Calculated properties

compound & case & functional & remark & result \\
\hline
bare Pt(111) & surface Pt atom (bonded to 9 Pt, and to Si of the adsorbate; 0.2 Å above the adsorbate-free surface's top heavy atom) beside reacted SiMe3Cl (split into C3H9Si (on Pt) and Cl (on Pt)), coverage 0.94 per nm² & RPBE ΔSCF on r²SCAN+rVV10 geometries & its lab check passed, but had no case like this; other products may be lower & Pt 4f7/2 binding energy (referenced to the Fermi level, calibrated to one measured line) 71.36 eV; Pt 4f7/2 chemical shift referenced to the substrate's own Pt 4f7/2 line 0.29 eV \\
clean Ru(0001) surface & Pt atom (in C9H15Pt; bonded to 8 C) of the adsorbed product of the step Pt(MeCp)Me3 → C9H15Pt* + H* (Pt(MeCp)Me3 dissociates at a C-H bond of the ring's methyl), adsorption density 0.99 nm⁻² & RPBE ΔSCF on r²SCAN+rVV10 geometries & its lab check passed, but had no case like this; its calibration, in a metal, may not carry over; the product may have lower forms; a charge-transfer final state, so the main line may lie higher; less sure for a transition metal in a compound & Pt 4f7/2 binding energy (referenced to the Fermi level, calibrated to one measured line) 73.33 eV \\
bare NiSi(010), in the setting Pnma, whose b is the shortest axis & Pt atom (bonded to 4 C, and to Si of the surface) of intact adsorbed Pt(MeCp)Me3, coverage 0.89 per nm² & r²SCAN ΔSCF on r²SCAN+rVV10 geometries & its lab check passed, but had no case like this; the thin slab distorts; the surface is metastable, as it has a lower form; partly dissociated, with a bond stretched by over 18%; its calibration, in a metal, may not carry over; at best metastable, as a reacted form is lower; less sure for a transition metal in a compound & Pt 4f7/2 binding energy (referenced to the Fermi level, calibrated to one measured line) 73.07 eV \\
clean Ir(111) surface & Pt atom (in C8H13Pt; bonded to 4 C, and to 3 Ir of the surface) of the adsorbed product of the step Pt(MeCp)Me3 → Pt(MeCp)Me2* + Me*, adsorption density 0.98 nm⁻² & RPBE ΔSCF on r²SCAN+rVV10 geometries & its lab check passed, but had no case like this; its calibration, in a metal, may not carry over; the product may have lower forms; less sure for a transition metal in a compound & Pt 4f7/2 binding energy (referenced to the Fermi level, calibrated to one measured line) 71.99 eV \\